Crystal & Space group & Case & Functional & WF [eV] \\
\hline
Ru2PtAl3 & Cmmm & (010) surface, 12.6 Å film & LDA & 5.0 \\